Calculated properties

With r2SCAN+D3(BJ)-ATM, we obtain for ClNV [Cmmm] (under 6 GPa pressure) a magnetization M of 0.21 μB/atom.
Calculations on Co2Fe2Pt [R3m] with r2SCAN yield a magnetization M of 1.99 μB/atom.
With PBE+U, we obtain for Ba3Mn2O6 [R-3c] a magnetization M of 0.18 μB/atom.
Calculations on AuSiV6 [Pm-3] with PW91 yield a magnetization M of 0.00 μB/atom.
Calculations on Fe2Na2O7Tl2 [P-3m1] with r2SCAN yield a magnetization M of 0.46 μB/atom.
With LDA, we obtain for Co2Ta [Fd-3m] a magnetization M of 0.14 μB/atom.
With r2SCAN, we obtain for FePd2Pt [Fmmm] (antiferromagnetic order between adjacent (100) planes) a magnetization M of 0.00 μB/atom.
Calculations on AsHo [Fm-3m] (+1.5% isotropic strain within the (110) plane) with revTPSS (remark: not the ground state) yield a magnetization M of 1.97 μB/atom.